Relaxed structures from a DFT study of these cases:
- a Si dangling bond (backed by two C and one N) with added NH2 near the interface of nitrided SiO2 on 4H-SiC(11-20)
- a Si dangling bond (backed by two C and one N) near the interface of nitrided SiO2 on 4H-SiC(11-20)

They can include metastable forms and reference structures, such as a clean host or a free molecule. Learned potentials proposed many of the starting structures, and made any amorphous part.

A periodic cell (C68H5N13O60Si107), relaxed in r2SCAN:
253
Lattice="10.6618 0 0 0 10.0772 0 0.2082 1.0451 27.3764" pbc="T T T"
Si 2.634 0.174 0.603
C 2.719 2.134 0.572
Si 8.005 0.398 0.726
Si 0.952 2.897 0.661
Si 9.946 5.401 0.691
Si 6.196 7.82 0.711
C 6.292 9.693 0.707
Si 6.264 2.854 0.786
Si 4.583 5.287 0.779
Si 0.931 7.851 0.777
N 7.855 2.151 0.906
N 6.209 4.608 0.9
N 0.866 4.655 0.87
N 4.622 7.041 0.906
N 10.004 7.149 0.903
N 0.999 9.616 0.853
C 8.93 4.673 2.126
C 3.615 9.662 2.132
Si 0.075 0.253 2.182
Si 5.371 0.268 2.206
C 0.05 2.142 2.166
Si 3.581 2.748 2.209
Si 8.917 2.78 2.181
C 3.579 4.646 2.224
Si 1.815 5.281 2.214
Si 7.161 5.289 2.201
C 1.871 7.162 2.225
C 7.202 7.177 2.154
Si 3.644 7.757 2.211
Si 8.976 7.809 2.186
C 8.96 9.71 2.157
C 5.347 2.151 2.251
Si 2.717 0.225 3.717
Si 8.067 0.256 3.737
C 2.695 2.124 3.737
Si 0.918 2.759 3.743
Si 9.82 5.289 3.731
Si 6.295 7.804 3.736
C 0.936 9.692 3.747
C 6.284 9.696 3.732
C 8.062 2.158 3.754
Si 6.27 2.773 3.768
C 0.934 4.653 3.76
C 6.282 4.666 3.763
Si 4.491 5.279 3.766
C 4.515 7.18 3.769
C 9.828 7.191 3.753
Si 0.955 7.801 3.761
Si 0.059 0.246 5.29
Si 5.393 0.245 5.277
C 0.049 2.14 5.292
C 5.381 2.14 5.295
Si 3.599 2.756 5.282
Si 8.938 2.767 5.295
C 3.602 4.646 5.296
C 8.937 4.657 5.278
Si 1.825 5.28 5.294
Si 7.162 5.289 5.294
C 1.84 7.177 5.294
C 7.173 7.183 5.279
Si 3.618 7.802 5.295
Si 8.947 7.806 5.29
C 3.613 9.691 5.269
C 8.943 9.695 5.281
C 2.715 2.138 6.827
C 8.046 2.143 6.834
Si 0.939 2.762 6.828
Si 6.269 2.766 6.829
C 0.94 4.651 6.832
C 6.273 4.655 6.831
Si 4.495 5.282 6.831
Si 9.829 5.286 6.822
C 4.502 7.178 6.832
C 9.834 7.18 6.825
Si 0.949 7.802 6.827
Si 6.279 7.805 6.817
C 0.946 9.691 6.832
C 6.276 9.693 6.817
Si 2.721 10.322 6.819
Si 8.053 10.325 6.822
C 5.379 2.142 8.36
C 10.712 2.138 8.368
Si 3.603 2.764 8.37
Si 8.936 2.763 8.373
C 3.605 4.653 8.367
C 8.938 4.652 8.362
Si 1.829 5.283 8.366
Si 7.163 5.287 8.364
C 1.838 7.178 8.359
C 7.17 7.18 8.351
Si 3.614 7.804 8.368
Si 8.946 7.803 8.36
C 3.609 9.693 8.363
C 8.943 9.692 8.362
Si 5.387 10.325 8.353
Si 10.719 10.322 8.376
C 2.711 2.139 9.917
C 8.042 2.14 9.914
Si 0.931 2.758 9.909
Si 6.265 2.767 9.895
C 0.938 4.647 9.902
C 6.272 4.656 9.902
Si 4.498 5.285 9.901
Si 9.823 5.279 9.903
C 4.51 7.182 9.906
C 9.839 7.175 9.892
Si 0.955 7.799 9.896
Si 6.286 7.805 9.888
C 0.947 9.688 9.926
C 6.278 9.693 9.883
Si 2.723 10.321 9.912
Si 8.056 10.323 9.902
C 10.704 2.133 11.446
C 5.381 2.152 11.426
C 8.923 4.644 11.448
C 3.618 4.66 11.438
Si 1.832 5.271 11.433
Si 7.15 5.29 11.44
C 1.849 7.178 11.418
C 7.178 7.186 11.418
Si 3.63 7.803 11.449
Si 8.965 7.803 11.428
C 8.94 9.695 11.445
Si 5.398 10.327 11.415
Si 8.919 2.75 11.466
Si 3.592 2.768 11.459
C 3.611 9.7 11.458
Si 10.718 10.312 11.479
C 2.665 2.147 13.041
C 8.018 2.129 13.044
Si 0.89 2.725 13.015
Si 6.25 2.775 12.983
C 0.93 4.629 12.98
C 6.265 4.664 13.02
Si 4.48 5.293 12.999
Si 9.843 5.286 12.959
C 4.553 7.175 13.012
C 9.888 7.174 12.961
Si 0.996 7.792 12.976
Si 6.319 7.801 12.976
C 6.293 9.695 12.953
Si 2.706 10.34 13.008
Si 8.07 10.301 13.013
C 0.951 9.68 13.081
N 2.014 7.109 14.243
N 10.574 2.008 14.329
N 5.223 2.146 14.259
N 3.49 4.628 14.315
N 7.322 7.141 14.278
Si 1.88 5.373 14.415
Si 8.935 7.82 14.44
N 9.01 9.582 14.351
Si 5.347 10.459 14.372
Si 8.99 2.768 14.54
Si 3.642 2.876 14.47
C 8.996 4.671 14.543
Si 7.24 5.382 14.468
Si 3.592 7.822 14.476
C 3.651 9.688 14.485
Si 10.599 10.332 14.566
H 3.141 10.042 15.391
O 6.354 10.122 15.579
O 0.914 5.157 15.732
H 8.409 2.276 15.808
O 6.467 4.929 15.816
O 9.64 7.111 15.752
Si 9.973 5.499 15.914
O 4.202 7.308 15.891
O 3.142 2.516 15.996
O 0.444 9.899 16.082
O 4.156 4.673 17.126
Si 5.739 5.04 17.235
Si 6.399 10.01 17.159
Si 3.333 3.315 17.413
O 9.515 5.038 17.399
Si 4.637 7.586 17.419
O 5.142 9.108 17.613
O 7.784 9.337 17.577
Si 0.53 9.984 17.715
O 6.408 1.402 17.781
O 5.832 6.555 17.78
O 0.365 1.456 18.117
O 1.896 3.58 18.073
O 6.403 3.988 18.26
O 1.965 9.471 18.265
O 3.397 7.335 18.424
O 4.214 2.495 18.51
O 10.087 9.143 18.57
Si 5.822 2.553 18.721
Si 0.939 2.666 19.005
Si 9.859 5.029 18.977
Si 8.529 9.276 19.002
O 0.399 6.085 19.267
Si 2.745 8.512 19.318
O 10.331 3.557 19.452
O 7.871 8.017 19.775
O 8.607 5.488 19.908
O 8.269 10.581 19.939
O 3.974 9.264 20.044
O 6.294 2.307 20.231
O 1.818 2.14 20.25
O 1.77 7.929 20.474
Si 0.634 6.815 20.698
Si 8.415 6.867 20.76
Si 7.206 1.185 20.963
O 9.879 7.425 21.214
Si 4.576 9.737 21.462
O 6.16 10.114 21.458
Si 2.371 1.806 21.716
O 3.754 0.996 21.805
O 1.007 5.717 21.829
O 7.451 6.627 22.027
O 8.056 1.948 22.118
O 1.187 0.94 22.427
O 4.303 8.551 22.528
O 2.711 3.133 22.581
O 9.687 4.101 22.633
O 7.006 4.212 22.925
Si 8.328 3.27 23.024
Si 0.194 5.151 23.114
Si 6.837 5.787 23.286
O 5.296 6.278 23.56
Si 4.927 7.855 23.842
O 10.196 6.339 23.969
Si 1.041 10.82 24.023
Si 2.363 3.385 24.145
O 1.28 4.556 24.124
O 6.384 8.494 24.055
O 10.154 10.745 24.427
O 1.898 9.556 24.511
O 8.578 2.783 24.562
O 1.716 2.025 24.74
O 7.702 5.973 24.656
O 7.548 10.506 24.942
O 8.889 8.258 25.018
O 3.623 3.738 25.079
Si 9.107 6.66 25.097
O 4 8.212 25.134
Si 8.874 1.312 25.161
Si 7.427 8.922 25.179
Si 2.841 9.166 25.767
H 0.374 2.627 26.316
H 10.131 4.019 26.379
N 0.351 3.589 26.606
Si 4.036 3.993 26.618
O 9.528 6.147 26.579
O 6.922 8.415 26.621
O 3.379 10.489 26.61
O 9.119 1.265 26.753
O 5.592 3.476 26.836
O 4.108 5.622 26.846
O 1.878 8.371 26.798
H 5.962 11.085 27.192

A periodic cell (C68H5N13O60Si107), relaxed in r2SCAN:
253
Lattice="10.6618 0 0 0 10.0772 0 0.2082 1.0451 27.3764" pbc="T T T"
Si 2.627 0.194 0.606
C 2.72 2.155 0.581
Si 7.993 0.401 0.734
Si 0.94 2.916 0.68
Si 9.95 5.402 0.68
Si 6.194 7.826 0.712
C 6.285 9.696 0.71
Si 6.261 2.86 0.789
Si 4.585 5.298 0.785
Si 0.93 7.861 0.786
N 7.838 2.144 0.921
N 6.21 4.615 0.901
N 0.887 4.676 0.867
N 4.621 7.05 0.908
N 10.01 7.156 0.916
N 0.996 9.627 0.859
C 8.934 4.678 2.121
C 3.612 9.675 2.134
Si 0.074 0.256 2.188
Si 5.367 0.278 2.209
C 0.048 2.141 2.165
Si 3.582 2.761 2.214
Si 8.916 2.787 2.17
C 3.584 4.659 2.23
Si 1.823 5.298 2.216
Si 7.165 5.295 2.2
C 1.875 7.176 2.232
C 7.203 7.184 2.154
Si 3.645 7.77 2.214
Si 8.978 7.814 2.189
C 8.958 9.716 2.159
C 5.344 2.161 2.256
Si 2.716 0.234 3.72
Si 8.066 0.266 3.739
C 2.694 2.134 3.74
Si 0.919 2.767 3.742
Si 9.821 5.296 3.729
Si 6.297 7.813 3.737
C 6.283 9.706 3.734
C 8.065 2.168 3.754
Si 6.272 2.782 3.769
C 0.935 4.662 3.758
C 6.285 4.676 3.764
Si 4.495 5.29 3.769
C 4.516 7.191 3.772
C 9.828 7.198 3.758
Si 0.955 7.809 3.765
C 0.935 9.7 3.753
Si 0.057 0.255 5.293
Si 5.392 0.254 5.279
C 0.048 2.149 5.291
C 5.381 2.15 5.296
Si 3.6 2.766 5.284
Si 8.937 2.777 5.294
C 3.604 4.656 5.298
C 8.938 4.666 5.279
Si 1.825 5.288 5.294
Si 7.163 5.298 5.295
C 1.84 7.186 5.298
C 7.173 7.193 5.282
Si 3.619 7.812 5.297
Si 8.947 7.815 5.292
C 3.612 9.701 5.272
C 8.942 9.704 5.283
C 2.715 2.148 6.829
C 8.046 2.153 6.835
Si 0.938 2.772 6.828
Si 6.269 2.776 6.83
C 0.94 4.661 6.833
C 6.273 4.665 6.833
Si 4.495 5.292 6.833
Si 9.829 5.295 6.822
C 4.502 7.188 6.835
C 9.834 7.19 6.829
Si 0.949 7.812 6.83
Si 6.278 7.814 6.819
C 0.945 9.7 6.835
C 6.275 9.702 6.819
Si 2.72 10.332 6.822
Si 8.052 10.335 6.824
C 10.712 2.148 8.368
C 5.379 2.152 8.362
Si 3.603 2.774 8.372
Si 8.935 2.773 8.374
C 3.605 4.663 8.369
C 8.937 4.662 8.364
Si 1.828 5.293 8.367
Si 7.163 5.297 8.366
C 1.838 7.188 8.362
C 7.169 7.19 8.353
Si 3.613 7.814 8.371
Si 8.945 7.812 8.362
C 3.608 9.703 8.366
C 8.942 9.702 8.365
Si 5.386 10.335 8.355
Si 10.718 10.332 8.378
C 2.71 2.15 9.919
C 8.041 2.15 9.916
Si 0.93 2.768 9.911
Si 6.264 2.778 9.897
C 0.937 4.657 9.904
C 6.271 4.667 9.904
Si 4.497 5.296 9.903
Si 9.822 5.289 9.904
C 4.508 7.193 9.909
C 9.838 7.185 9.895
Si 0.954 7.809 9.898
Si 6.285 7.815 9.89
C 0.945 9.698 9.929
C 6.277 9.703 9.886
Si 2.721 10.331 9.914
Si 8.054 10.333 9.904
C 10.702 2.143 11.448
C 5.38 2.162 11.429
C 3.617 4.671 11.441
Si 1.831 5.282 11.435
Si 7.149 5.3 11.442
C 1.848 7.189 11.421
C 7.176 7.197 11.421
Si 8.963 7.814 11.43
C 8.938 9.706 11.447
Si 5.397 10.338 11.417
Si 3.591 2.779 11.461
Si 8.918 2.76 11.467
C 8.922 4.655 11.451
Si 3.629 7.814 11.453
C 3.609 9.71 11.461
Si 10.716 10.323 11.48
C 8.016 2.14 13.046
C 2.663 2.158 13.043
Si 0.888 2.736 13.016
Si 6.248 2.785 12.985
C 0.928 4.64 12.982
C 6.263 4.675 13.022
Si 4.478 5.304 13.002
Si 9.841 5.297 12.961
C 4.551 7.186 13.018
C 9.886 7.185 12.963
Si 0.993 7.803 12.978
Si 6.317 7.812 12.979
C 6.29 9.707 12.956
Si 8.067 10.312 13.014
Si 2.703 10.351 13.01
C 0.949 9.691 13.083
N 2.011 7.12 14.245
N 10.572 2.019 14.331
N 5.221 2.157 14.262
N 3.489 4.64 14.318
N 7.32 7.152 14.281
Si 1.878 5.385 14.416
Si 8.933 7.831 14.442
N 9.007 9.593 14.353
Si 5.344 10.47 14.374
Si 8.988 2.779 14.542
Si 3.639 2.887 14.472
C 8.994 4.682 14.547
Si 7.237 5.393 14.47
Si 3.588 7.834 14.481
C 3.648 9.7 14.487
Si 10.595 10.343 14.566
H 3.138 10.055 15.393
O 6.347 10.129 15.583
O 0.912 5.168 15.735
H 8.408 2.286 15.811
O 6.46 4.942 15.816
O 9.638 7.123 15.754
Si 9.972 5.511 15.917
O 4.189 7.326 15.904
O 3.135 2.531 15.998
O 0.436 9.909 16.084
O 4.149 4.69 17.13
Si 5.732 5.055 17.235
Si 6.392 10.024 17.164
Si 3.325 3.33 17.413
O 9.519 5.055 17.405
Si 4.633 7.602 17.429
O 5.137 9.124 17.625
O 7.777 9.349 17.583
Si 0.523 9.991 17.715
O 6.404 1.418 17.78
O 5.83 6.569 17.78
O 0.367 1.464 18.12
O 1.89 3.592 18.079
O 6.396 4.003 18.259
O 1.953 9.467 18.264
O 3.405 7.348 18.449
O 4.207 2.508 18.509
O 10.078 9.158 18.577
Si 5.814 2.568 18.719
Si 0.933 2.675 19.008
Si 9.855 5.035 18.984
Si 8.521 9.29 19.008
O 0.406 6.077 19.291
Si 2.736 8.525 19.329
O 10.319 3.559 19.453
O 7.873 8.029 19.783
O 8.601 5.498 19.91
O 8.254 10.593 19.946
O 3.945 9.313 20.052
O 6.282 2.324 20.23
O 1.808 2.156 20.261
O 1.766 7.934 20.487
Si 0.637 6.815 20.717
Si 8.41 6.875 20.765
Si 7.191 1.203 20.965
O 9.878 7.418 21.228
Si 4.553 9.769 21.471
O 6.139 10.138 21.463
Si 2.349 1.83 21.732
O 3.738 1.03 21.834
O 1.018 5.725 21.862
O 7.438 6.642 22.025
O 8.041 1.969 22.117
O 1.167 0.972 22.449
O 4.275 8.573 22.523
O 2.669 3.169 22.596
O 9.67 4.122 22.635
O 6.988 4.233 22.927
Si 8.308 3.289 23.027
Si 10.832 5.17 23.127
Si 6.819 5.809 23.286
O 5.276 6.3 23.552
Si 4.901 7.876 23.836
O 10.178 6.363 23.972
O 6.351 8.526 24.049
Si 1.008 10.85 24.046
Si 2.34 3.396 24.162
O 1.222 4.555 24.185
O 10.117 10.754 24.419
O 1.876 9.59 24.526
O 8.559 2.799 24.56
O 7.68 6.003 24.654
O 1.662 2.063 24.773
O 8.858 8.296 24.975
O 7.508 10.536 24.953
O 3.596 3.76 25.092
Si 9.082 6.7 25.094
O 3.973 8.228 25.128
Si 8.844 1.327 25.157
Si 7.398 8.947 25.172
Si 2.827 9.189 25.772
H 0.271 4.135 25.871
H 10.464 2.725 26.634
Si 4.034 4.006 26.63
O 9.517 6.232 26.571
O 6.913 8.426 26.616
O 3.373 10.51 26.611
O 9.106 1.274 26.752
O 5.588 3.484 26.836
N 10.798 3.666 26.75
O 4.109 5.636 26.849
O 1.875 8.385 26.804
H 5.956 11.09 27.195

A periodic cell (C68H5N13O60Si107, charge +1, net moment 1 μB), relaxed in r2SCAN:
253
Lattice="10.6618 0 0 0 10.0772 0 0.2082 1.0451 27.3764" pbc="T T T"
Si 2.625 0.181 0.598
C 2.719 2.142 0.581
Si 7.993 0.39 0.728
Si 0.939 2.904 0.68
Si 9.946 5.392 0.675
Si 6.193 7.815 0.707
C 6.284 9.686 0.709
Si 6.26 2.852 0.782
Si 4.582 5.288 0.78
Si 0.929 7.849 0.782
N 7.837 2.135 0.923
N 6.206 4.605 0.903
N 0.883 4.662 0.872
N 4.62 7.04 0.913
N 10.009 7.144 0.919
N 0.995 9.615 0.863
C 8.933 4.668 2.124
C 3.61 9.664 2.136
Si 0.072 0.244 2.187
Si 5.366 0.268 2.204
C 0.045 2.13 2.168
Si 3.579 2.751 2.211
Si 8.912 2.778 2.169
C 3.582 4.648 2.232
Si 1.82 5.288 2.215
Si 7.162 5.287 2.196
C 1.873 7.165 2.235
C 7.2 7.174 2.156
Si 3.644 7.76 2.211
Si 8.976 7.804 2.186
C 8.956 9.705 2.161
C 5.344 2.15 2.255
Si 2.716 0.223 3.717
Si 8.066 0.255 3.736
C 2.694 2.122 3.742
Si 0.915 2.756 3.741
Si 9.816 5.286 3.726
Si 6.297 7.803 3.735
C 6.281 9.694 3.736
C 8.062 2.156 3.757
Si 6.268 2.772 3.768
C 0.934 4.649 3.762
C 6.285 4.665 3.766
Si 4.491 5.28 3.767
C 4.515 7.18 3.775
C 9.826 7.186 3.76
Si 0.955 7.798 3.766
C 0.934 9.688 3.757
Si 0.058 0.244 5.295
Si 5.393 0.243 5.279
C 0.048 2.137 5.295
C 5.381 2.138 5.299
Si 3.595 2.755 5.285
Si 8.932 2.766 5.295
C 3.604 4.644 5.301
C 8.938 4.654 5.282
Si 1.821 5.277 5.295
Si 7.159 5.288 5.295
C 1.839 7.173 5.302
C 7.172 7.181 5.284
Si 3.62 7.801 5.299
Si 8.949 7.805 5.294
C 3.611 9.689 5.276
C 8.941 9.693 5.286
C 2.715 2.136 6.834
C 8.047 2.14 6.84
Si 0.934 2.761 6.833
Si 6.265 2.765 6.834
C 0.941 4.648 6.838
C 6.275 4.653 6.837
Si 4.491 5.281 6.836
Si 9.824 5.284 6.825
C 4.502 7.176 6.84
C 9.834 7.177 6.832
Si 0.951 7.801 6.836
Si 6.281 7.804 6.823
C 0.944 9.688 6.841
C 6.274 9.69 6.823
Si 2.722 10.32 6.826
Si 8.054 10.324 6.828
C 5.38 2.139 8.367
C 10.713 2.135 8.375
Si 3.599 2.762 8.379
Si 8.932 2.761 8.381
C 8.94 4.649 8.369
C 3.607 4.65 8.375
Si 1.825 5.28 8.374
Si 7.16 5.285 8.372
C 1.839 7.174 8.368
C 7.17 7.177 8.358
Si 3.616 7.802 8.38
Si 8.948 7.801 8.371
C 3.608 9.691 8.372
C 8.943 9.689 8.369
Si 5.388 10.324 8.363
Si 10.721 10.319 8.387
C 2.712 2.137 9.926
C 8.043 2.137 9.922
Si 0.929 2.756 9.921
Si 6.263 2.766 9.905
C 0.94 4.644 9.911
C 6.274 4.654 9.909
Si 4.495 5.283 9.912
Si 9.821 5.276 9.914
C 4.51 7.179 9.917
C 9.84 7.171 9.901
Si 0.957 7.797 9.91
Si 6.288 7.803 9.901
C 0.947 9.685 9.936
C 6.278 9.69 9.891
Si 2.724 10.318 9.926
Si 8.057 10.321 9.916
C 5.382 2.149 11.435
C 3.62 4.658 11.448
Si 1.832 5.268 11.447
C 1.851 7.175 11.429
C 7.179 7.183 11.428
Si 8.967 7.801 11.444
Si 5.4 10.325 11.43
C 10.705 2.13 11.456
Si 8.919 2.747 11.479
Si 3.591 2.766 11.473
C 8.925 4.642 11.458
Si 7.15 5.287 11.454
Si 3.633 7.801 11.467
C 3.612 9.697 11.469
C 8.942 9.692 11.453
Si 10.72 10.31 11.495
Si 0.892 2.723 13.029
Si 6.251 2.772 12.996
C 0.932 4.627 12.99
C 6.267 4.662 13.028
Si 4.481 5.291 13.014
Si 9.843 5.283 12.975
C 4.554 7.173 13.026
C 9.89 7.171 12.971
Si 0.997 7.79 12.993
Si 6.32 7.798 12.993
C 6.294 9.693 12.963
Si 2.707 10.339 13.025
Si 8.07 10.299 13.028
C 2.668 2.146 13.051
C 8.02 2.127 13.052
C 0.951 9.678 13.09
N 10.575 2.005 14.337
N 5.224 2.142 14.267
N 3.492 4.626 14.323
N 2.017 7.106 14.252
N 7.324 7.138 14.287
Si 1.883 5.371 14.43
N 9.012 9.578 14.357
Si 5.349 10.456 14.389
Si 3.644 2.874 14.487
Si 7.24 5.378 14.484
Si 3.593 7.821 14.497
Si 8.936 7.816 14.458
C 3.652 9.687 14.497
Si 8.991 2.766 14.555
C 8.997 4.668 14.556
Si 10.601 10.329 14.583
H 3.145 10.04 15.406
O 6.359 10.111 15.588
O 0.915 5.153 15.742
H 8.407 2.265 15.817
O 6.458 4.924 15.822
O 9.645 7.108 15.762
Si 9.975 5.495 15.934
O 4.196 7.307 15.91
O 3.139 2.515 16.006
O 0.442 9.888 16.09
O 4.151 4.672 17.133
Si 5.734 5.037 17.247
Si 6.399 10.008 17.173
Si 3.327 3.314 17.427
O 9.518 5.036 17.413
Si 4.638 7.585 17.441
O 5.14 9.109 17.624
O 7.783 9.333 17.588
Si 0.527 9.972 17.727
O 6.405 1.405 17.779
O 5.836 6.553 17.784
O 0.368 1.447 18.116
O 1.888 3.575 18.082
O 6.4 3.985 18.266
O 1.959 9.449 18.267
O 4.21 2.492 18.518
O 3.408 7.329 18.453
O 10.082 9.136 18.582
Si 5.819 2.55 18.728
Si 0.931 2.656 19.012
Si 9.854 5.015 18.996
Si 8.525 9.27 19.017
O 0.404 6.056 19.297
Si 2.738 8.506 19.336
O 10.317 3.537 19.458
O 7.875 8.008 19.786
O 8.598 5.476 19.918
O 8.258 10.573 19.952
O 3.95 9.292 20.055
O 6.287 2.303 20.237
O 1.809 2.132 20.258
O 1.766 7.916 20.491
Si 0.637 6.796 20.723
Si 8.41 6.855 20.771
Si 7.194 1.181 20.973
O 9.878 7.397 21.236
Si 4.555 9.751 21.475
O 6.141 10.117 21.47
Si 2.35 1.81 21.73
O 3.74 1.012 21.837
O 1.021 5.707 21.868
O 7.436 6.624 22.032
O 8.043 1.946 22.127
O 1.167 0.953 22.45
O 4.271 8.556 22.529
O 2.665 3.151 22.593
O 9.668 4.106 22.637
O 6.986 4.212 22.934
Si 8.308 3.271 23.028
Si 10.832 5.151 23.127
Si 6.816 5.788 23.288
O 5.275 6.281 23.561
Si 4.901 7.857 23.836
O 10.181 6.343 23.979
Si 1.009 10.83 24.044
O 6.351 8.509 24.052
Si 2.336 3.375 24.157
O 1.215 4.53 24.192
O 10.119 10.732 24.425
O 1.874 9.569 24.529
O 8.563 2.783 24.565
O 7.677 5.984 24.66
O 1.665 2.041 24.777
O 8.86 8.277 24.985
O 7.508 10.518 24.969
O 3.591 3.745 25.09
Si 9.079 6.681 25.09
O 3.979 8.21 25.136
Si 8.846 1.31 25.154
Si 7.399 8.928 25.171
Si 2.829 9.17 25.767
H 0.274 4.114 25.862
H 10.435 2.719 26.643
Si 4.032 3.996 26.62
O 9.513 6.211 26.575
O 6.914 8.407 26.62
O 3.373 10.493 26.615
N 10.808 3.648 26.746
O 9.111 1.268 26.754
O 5.585 3.473 26.836
O 1.88 8.369 26.81
O 4.104 5.624 26.851
H 5.957 11.078 27.192
